Calculated properties

SevenNet-0 (machine-learned potential) gives the ytterbium nickel arsenide YbNi2As2 (space group I4/mmm, no. 139) (+2% biaxial strain in the (100) plane, other dimensions held) an energy difference ΔE with respect to the unstrained lattice of 9.268 meV atom⁻¹ and a mean in-plane stress (negative in compression) of 4.348 GPa. MS2 gives the calcium cadmium zinc selenide Ca2CdZnSe4 (space group Amm2, no. 38) a calculated bandgap of 1.85 eV. r2SCAN gives the Ta-Ru-Pt compound TaRuPt4 (space group F-43m, no. 216) (remark: doubtful) a density of electronic states g(E) within roughly 0.2 eV on either side of the Fermi level of 0.616 states/eV per atom. MACE-MPA-0 (machine-learned potential) gives Hg8 Se1 Te7 (space group R3m, no. 160) a compression modulus of 38 GPa. PET-OMat-S (machine-learned potential) predicts that the yttrium titanium nickel silicide Y2TiNiSi2 (space group P-4m2, no. 115) has a lowest zone-center optical phonon frequency (negative if imaginary) of 110.2 cm^-1. PBEsol predicts that As1 Ga1 In3 P3 (space group Cm, no. 8) has a median optical transition energy of 3.667 eV. r2SCAN predicts that Be1 Hg5 S3 Se3 (space group P3m1, no. 156) has a length of lattice vector a of 4.141 Å, a cell length c of 20.82 Å, a D_calc of 7.223 g/cm³ and an average nearest-neighbor distance of 2.476 Å. PBEsol gives the W-Co-Pt compound WCoPt2 (space group P4/mmm, no. 123) (remark: not the ground state) a density of electronic states g(E) within roughly 0.2 eV on either side of the Fermi level of 1.365 states/eV per atom, an average electron speed at the Fermi level of 2.490 10⁵ m/s, a spin polarization near the Fermi level of 19.49 %, a maximum atom-resolved spin moment of 0.358 Bohr magnetons, a magnetocrystalline anisotropy K per atom (K > 0 for an easy axis) of 0.208 meV atom⁻¹ and a magnetocrystalline anisotropy energy density (positive for an easy axis) of 2.403 MJ/m³. EAM (force field) predicts that the Mg-Pd-Au compound MgPd4Au4 (space group I4/mmm, no. 139) has an elastic stiffness c44 of 52.32 GPa, a Poisson's ratio (Hill) of 0.399, a longitudinal sound speed in the polycrystalline material of 3.740 km/s, a transverse acoustic velocity vT in polycrystalline form of 1.532 km/s and an elastic-constant Debye temperature TD of 203.6 K. PBEsol gives KSrSb (space group P63/mmc) (remark: doubtful) an electron effective mass of 0.30 m_e. PET-OMAD-S (machine-learned potential) predicts that GaAl3AsSb3 (space group P3m1) has a formation energy from the elements of -0.14 eV/atom. TM predicts that the Fe-Mn-Pd-Ni compound Fe3Mn2PdNi6 (space group Pmm2, no. 25) has a net magnetization of 1.30 μB per atom.